Simulation summary

Sn on Ga's site with added H near the interface of amorphous Al2O3 on β-Ga2O3(-201), 0.5 Å into the β-Ga2O3 from interface 1 by r2SCAN (remark: one site in one model; a metastable level in HSE06; includes a wider rearrangement of the stack; the same calculation in HSE06 missed its lab check) => thermodynamic transition level ε(+1/0) relative to the β-Ga2O3 VBM 1.50 eV